DFT results

Crystal	Space group	System	Method	Remark	Result
In₂Ga₂N₃As	Pmm2	using the In₂Al₂N₃As cell parameters	DFT (PBEsol)	without LO-TO splitting	highest phonon wavenumber at q = 0 (without LO–TO splitting) 566 cm-1
Ca₂SrHf₂O₇	I4/mmm	-	DFT (PBEsol)	-	directionally averaged hole effective mass (harmonic mean) 1.367 m_0
Ti2HfNbC4	P4mm	on the lattice of Ti2TaNbC4	DFT (r2SCAN)	-	mean nearest-neighbor separation 2.143 Å; mean Hf-site bond distance (CN = 6) 2.228 Å
LuScHf₂Ge₈	Cm	-	SevenNet-0 (machine-learned potential)	-	polycrystalline shear wave velocity 1.878 km/s; elastic Debye temperature θ_D 235.7 K